First-principles data

1. clean tungsten (110) surface, reaction HfCl4 → HfCl3* + Cl* at a full inhibitor layer of (dimethylamino)dimethyl(3,3,3-trifluoropropyl)silane (bound by SiMe2(C2H4CF3)(NMe2) → SiC6H13NF3* + CH3*; 1.3 per nm²), less one molecule per cell,, cell footprint 1.48 nm²: rev-vdW-DF2//r2SCAN+rVV10 (remark: not checked against measurements) ΔETS (vs. separated reactants) -2.38 eV, activation energy Ea referenced to the adsorbed state 0.20 eV, increase in TS energy caused by the inhibitor, relative to the uninhibited surface, each at its best site 0.23 eV, energy of the adsorbed products relative to the separated reactants -2.69 eV
2. amorphous SiO2 with 4.1 OH per nm² after the reaction O-H* + CoCp2 → O-Co(C5H5)* + CpH, reaction Co(C5H5)* + H2 → CoH(C5H5)* + H* (with that H on an atom that held the fragment), cell footprint 1.45 nm²: rev-vdW-DF2//r2SCAN+rVV10 (remark: not checked against measurements; a spin crossing wasn't calculated; an unconfirmed saddle; one patch of a glass that a learned potential made; the precursor's own reaction is doubtful; the slab has a lower form) activation energy Ea referenced to the adsorbed state 1.02 eV, ΔETS (vs. separated reactants) 0.14 eV
3. wurtzite CoO(0001) with 5.7 bridging OH per nm² (a model of cobalt's native oxide), reaction O-H* + HfCp(NMe2)3 → O-Hf(C5H5)(NMe2)2* + HNMe2 (HfCp(NMe2)3 = (cyclopentadienyl)tris(dimethylamido)hafnium), 1.40 nm² cell, gas at 10 Pa: transition-state theory on HSE06-D3(BJ)//r2SCAN+rVV10 (remark: not checked against measurements; an upper limit) Ea,des of the gaseous product at 250 °C (Arrhenius) 0.43 eV, base-10 logarithm of the product desorption rate constant in s⁻¹ at 250 °C 12.4
4. bare Co(0001), reaction [C5H14NSi]* + CoCp(CO)2 → C5H5* + [C5H14NSi]Co(CO)2* (CoCp(CO)2 = dicarbonyl(cyclopentadienyl)cobalt) at a full inhibitor layer of (dimethylamino)trimethylsilane (bound by SiMe3(NMe2) → SiC5H14N* + ½ H2; 2.0 per nm²), less one molecule per cell,, 1.47 nm² cell, gas at 10 Pa: transition-state theory on optB88-vdW//r2SCAN+rVV10 (remark: not checked against measurements; from a constrained structure, not a true saddle; with estimated vibrations) base-10 logarithm of the per-site net rate in s⁻¹ at 150 °C, assuming no competing reactions -18.1, base-10 logarithm of the per-site net rate in s⁻¹ at 250 °C, assuming no competing reactions -12.1, base-10 logarithm of the per-site net rate in s⁻¹ at 350 °C, assuming no competing reactions -8.1
5. pristine TiN(100), reaction [C6H5S]* + Mo(CO)6 → [C6H5S]Mo(CO)5* + CO at a full inhibitor layer of benzenethiol (bound by PhSH → C6H5S* + ½ H2; 2.8 per nm²), cell footprint 1.78 nm²: rev-vdW-DF2//r2SCAN+rVV10 (remark: not checked against measurements; an unconfirmed saddle; its electronic state is in doubt) activation energy Ea referenced to the adsorbed state 1.24 eV
6. OH-terminated amorphous Ta2O5 (4.7 OH nm⁻²), reaction O-H* + MoCp2H2 → O-MoH2(C5H5)* + CpH (MoCp2H2 = bis(cyclopentadienyl)dihydridomolybdenum), cell footprint 1.27 nm²: optB88-vdW//r2SCAN+rVV10 (remark: not checked against measurements; one patch of a glass that a learned potential made; the slab has a lower form) energy of the adsorbed products relative to the separated reactants -0.49 eV, ΔE_rxn (separated reactants → separated products) 0.81 eV, ΔE, separated reactants → separated products, annealed surface 0.70 eV, by-product desorption energy 1.30 eV
7. model ruthenium native oxide, disordered RuO2 on Ru(0001), OH density 3.8 per nm², reaction O-H* + HfCp(OMe)3 → O-Hf(OMe)3* + CpH (HfCp(OMe)3 = (cyclopentadienyl)trimethoxohafnium), cell footprint 1.57 nm²: optB88-vdW//r2SCAN+rVV10 (remark: not checked against measurements; its electronic state is in doubt; one patch of a glass that a learned potential made; other bonds change too) ΔE_rxn (separated reactants → separated products) -0.25 eV, by-product desorption energy 0.92 eV
8. Mo native oxide, modeled as a-MoO3 with 4.1 OH/nm², bis(ethylbenzene)molybdenum adsorbed, cell footprint 1.46 nm²: HSE06-D3(BJ)//r2SCAN+rVV10 (remark: not checked against measurements; one patch of a glass that a learned potential made) molecular E_ads, negative for exothermic adsorption -2.53 eV
9. bare Cu(111), tricarbonyl(1,3-cyclohexadiene)ruthenium adsorbed on a full inhibitor layer of acetylacetone (enol) (bound by Hacac → C5H7O2* + ½ H2; 2.7 per nm²), 1.48 nm² cell, gas at 10 Pa: transition-state theory on rev-vdW-DF2//r2SCAN+rVV10 (remark: not checked against measurements; the inhibitors move aside, over an unknown barrier; with estimated vibrations) log10 θ_mol,eq (fractional, non-reactive) at 250 °C -13.5
10. bare TiC(100), reaction [C4H9S]* + Ru(tmm)(CO)3 → [C4H9S]Ru(tmm)(CO)2* + CO (Ru(tmm)(CO)3 = tricarbonyl(trimethylenemethane)ruthenium) at a full inhibitor layer of butanethiol (bound by BuSH → C4H9S* + H*; 2.5 per nm²), less one molecule per cell,, 1.21 nm² cell: r2SCAN+rVV10 (remark: not checked against measurements) ΔETS (vs. separated reactants) 0.17 eV, activation energy Ea referenced to the adsorbed state 1.79 eV, energy of the adsorbed products relative to the separated reactants -0.18 eV, ΔE_rxn (separated reactants → separated products) 0.67 eV
11. OH-terminated amorphous HfO2 (6.7 OH nm⁻²), reaction HfCl4 → HfCl3* + Cl* at a full inhibitor layer of imidazole (bound by imidazole + OH* → C3H3N2* + H2O; 3.3 per nm²), cell footprint 1.19 nm²: rev-vdW-DF2//r2SCAN+rVV10 (remark: not checked against measurements; from a constrained structure, not a true saddle; one patch of a glass that a learned potential made) ΔETS (vs. separated reactants) -1.16 eV, activation energy Ea referenced to the adsorbed state 0.76 eV, increase in TS energy caused by the inhibitor, relative to the uninhibited surface, each at its best site 0.61 eV
12. adsorbate-free (010) face of NiSi (Miller indices referred to the Pnma cell with b shortest), bis(cyclopentadienyl)ruthenium adsorbed, cell footprint 1.13 nm²: rev-vdW-DF2//r2SCAN+rVV10 (remark: not checked against measurements; the adsorbed molecule has a nearly broken bond; the slab has a lower form) molecular E_ads, negative for exothermic adsorption -1.97 eV
13. OH-terminated amorphous Al2O3 (7.2 OH nm⁻²), reaction O-H* + MoF6 → O-MoF5* + HF at a full inhibitor layer of ethanol (bound by EtOH + OH* → C2H5O* + H2O; 5.4 per nm²), less one molecule per cell,, cell footprint 1.11 nm²: rev-vdW-DF2//r2SCAN+rVV10 (remark: not checked against measurements; one patch of a glass that a learned potential made; the slab has a lower form) increase in TS energy caused by the inhibitor, relative to the uninhibited surface, each at its best site 1.02 eV
14. hydroxylated monoclinic ZrO2(-111), with 4.5 bridging OH per nm², bis(acetylacetonato)dioxomolybdenum adsorbed, 1.33 nm² cell: r2SCAN+rVV10 (remark: includes a rearrangement of the surface) maximum Mo-O bond elongation upon adsorption 10 %
15. (0001)-oriented β-Si3N4 surface exposing 6.0 Si-H sites/nm² and 6.0 NH sites/nm², reaction Si-H* + MoCl5 → Si-MoCl4* + HCl, 1.50 nm² slab cell, gas phase at 10 Pa: transition-state theory on rev-vdW-DF2//r2SCAN+rVV10 (remark: this method missed its lab check on sticking probabilities; an approximate top, which may be no true saddle; includes a rearrangement of the surface; the adsorbed molecule has a nearly broken bond) log k (base 10, k in s⁻¹) for the surface reaction from the adsorbed state at 250 °C 4.8
16. amorphous WO3 with 4.1 × 10¹⁴ OH/cm² (model of W native oxide), bis(ethylbenzene)molybdenum adsorbed, cell footprint 1.46 nm²: rev-vdW-DF2//r2SCAN+rVV10 (remark: not checked against measurements; an electron probably moves on adsorption; one patch of a glass that a learned potential made; the adsorbed molecule is an ion) molecular E_ads, negative for exothermic adsorption -1.48 eV